First-principles data

MS1 run on W3Mo3Pt2 [P-4m2], neutral Pt vacancy (next to 4 Mo and 8 W), 32-atom cell finished: density of states N(E) averaged over approximately E_F ± 0.4 eV = 0.837 states/eV per atom
DFT-r2SCAN run on Cu₂ZnGeS₂Te₂ [#42], germanium-site bismuth, on 1 of 4 sublattice sites finished: density of states N(E) averaged over approximately E_F ± 0.4 eV = 0.260 states/eV per atom
optB88-vdW run on LiSr₂RuO₆ [#225] finished: density of states N(E) averaged over approximately E_F ± 0.4 eV = 0.492 states/eV per atom
DFT-PBEsol run on ordered Hf₁.₅Zr₀.₅BiP [#156], bismuth-site antimony (next to 6 Hf), Sb doping level: 25% finished: density of states N(E) averaged over approximately E_F ± 0.4 eV = 0.325 states/eV per atom
DFT-HSE06 run on ordered LaRh₂Ga₁.₅Al₀.₅ [#21], gallium-site lithium (5-fold site), on 1 of 9 sublattice sites finished: density of states N(E) averaged over approximately E_F ± 0.4 eV = 0.400 states/eV per atom
DFT-PBEsol run on Zr₃NbC₄ [#65], neutral zirconium vacancy defect (site 1 of 2), supercell of 32 atoms finished: density of states N(E) averaged over approximately E_F ± 0.4 eV = 0.260 states/eV per atom
HSEsol run on ordered Ba₀.₅Sr₀.₅MgSi [#99], neutral magnesium-on-barium antisite defect, supercell of 24 atoms finished: density of states N(E) averaged over approximately E_F ± 0.4 eV = 0.087 states/eV per atom
DFT-PBEsol run on ScHf2NbCo8 [R3m], Rh substituting for Co (site 2 of 4), 1 in 24 finished: density of states N(E) averaged over approximately E_F ± 0.4 eV = 1.278 states/eV per atom
mBEEF run on Zr2Ta2MoC5 [Cm], Sn substituting for Ta (site 1 of 2), 1 in 6 finished: density of states N(E) averaged over approximately E_F ± 0.4 eV = 0.312 states/eV per atom
r2SCAN+rVV10 run on ordered SnPtS₁.₅Se₂.₅ [#156] finished: density of states N(E) averaged over approximately E_F ± 0.4 eV = 0.139 states/eV per atom
r2SCAN+SOC run on MgPd₂Cu [#139], palladium-site gold (site 1 of 2), on 1 of 16 sublattice sites finished: density of states N(E) averaged over approximately E_F ± 0.4 eV = 0.245 states/eV per atom
DFT-PBEsol run on Cs₂Lu₂Bi₂S [#139], neutral cesium vacancy defect, supercell of 35 atoms finished: density of states N(E) averaged over approximately E_F ± 0.4 eV = 0.314 states/eV per atom
DFT-PBEsol run on Hf₃Pd₄Ge₂Si₂ [#12], hafnium-site zirconium (13-fold site), on 1 of 9 sublattice sites finished: density of states N(E) averaged over approximately E_F ± 0.4 eV = 0.332 states/eV per atom
DFT-HSE06 run on Sr₆RhGa₂ [#157], gallium-site lead, on 1 of 6 sublattice sites finished: density of states N(E) averaged over approximately E_F ± 0.4 eV = 0.537 states/eV per atom
DFT-HSE06 run on HfZrAg [#129] finished: density of states N(E) averaged over approximately E_F ± 0.4 eV = 0.746 states/eV per atom
HLE17 run on Fe₆GaSi [#123], iron-site osmium (site 2 of 3), Os doping level: 4.17% finished: density of states N(E) averaged over approximately E_F ± 0.4 eV = 0.758 states/eV per atom, near-E_F spin polarization = -58.34 %, total spin magnetic moment of the cell = 55.75 μB, maximum site-projected spin moment = 2.615 μB